DFT (PBEsol) run on Hf5Si3 (P63/mcm), In substituting for Hf (15-fold site), 1 in 20 finished: D(E) averaged from about 0.4 eV below to about 0.4 eV above EF = 0.509 states/eV per atom
r2SCAN+SOC run on rock-salt indium monoselenide (Fm-3m) finished: D(E) averaged from about 0.4 eV below to about 0.4 eV above EF = 0.435 states/eV per atom
HSE06 hybrid DFT run on D024 Pt3Ti (P6_3/mmc), strontium replacing titanium (site 2 of 2), sublattice concentration 1/12 finished: D(E) averaged from about 0.4 eV below to about 0.4 eV above EF = 0.337 states/eV per atom
HSE06 hybrid DFT run on cubic O6OsSr2Ti (Fm-3m), nitrogen replacing oxygen, sublattice concentration 1/18 (remark: doubtful: the cell isn't fully relaxed) finished: D(E) averaged from about 0.4 eV below to about 0.4 eV above EF = 0.198 states/eV per atom
optPBE-vdW run on monoclinic MgSc5Se6 (C2/m), neutral native selenium interstitial, 36-atom supercell finished: D(E) averaged from about 0.4 eV below to about 0.4 eV above EF = 0.519 states/eV per atom
HSE06 hybrid DFT run on Y3ZrAs4 (Cmmm) finished: D(E) averaged from about 0.4 eV below to about 0.4 eV above EF = 0.212 states/eV per atom
HISS run on monoclinic zirconium digermanide (ZrGe2) (P2_1/m) finished: D(E) averaged from about 0.4 eV below to about 0.4 eV above EF = 0.234 states/eV per atom
r2SCAN meta-GGA run on rhombohedral B3Ir3Ni (R-3), selenium replacing boron, 16.7% Se doping finished: D(E) averaged from about 0.4 eV below to about 0.4 eV above EF = 0.346 states/eV per atom
DFT (PBEsol) run on Ru5Pt (P-62m), Ir substituting for Ru (next to 3 Pt and 9 Ru), 1 in 30 finished: D(E) averaged from about 0.4 eV below to about 0.4 eV above EF = 0.937 states/eV per atom
r2SCAN meta-GGA run on cubic Ba2CaSr (F-43m), scandium replacing calcium, sublattice concentration 1/8 finished: D(E) averaged from about 0.4 eV below to about 0.4 eV above EF = 1.415 states/eV per atom
HSE06 hybrid DFT run on Ni2ZnSn3Pb (Cm) finished: D(E) averaged from about 0.4 eV below to about 0.4 eV above EF = 0.316 states/eV per atom, energy relative to the composition-weighted average of Ni2ZnSn4 and Ni2ZnPb4 in their R-3m forms = 10.46 meV atom⁻¹
rev-vdW-DF2 run on HfZr2TaSe8 (C2/m) finished: D(E) averaged from about 0.4 eV below to about 0.4 eV above EF = 0.312 states/eV per atom
SOGGA run on BaCaMgZn (F-43m), neutral Ba-on-Ca antisite, 32-atom cell finished: D(E) averaged from about 0.4 eV below to about 0.4 eV above EF = 0.821 states/eV per atom
DFT (PBEsol) run on rhombohedral GST124 (GeSb2Te4) (R-3m), neutral vacancy on the antimony sublattice, 28-atom supercell finished: D(E) averaged from about 0.4 eV below to about 0.4 eV above EF = 0.508 states/eV per atom
r2SCAN meta-GGA run on monoclinic GaLa2Ni2 (C2/c) finished: D(E) averaged from about 0.4 eV below to about 0.4 eV above EF = 0.694 states/eV per atom
r2SCAN meta-GGA run on rhombohedral GaMg2O6Pt (R3) finished: D(E) averaged from about 0.4 eV below to about 0.4 eV above EF = 0.440 states/eV per atom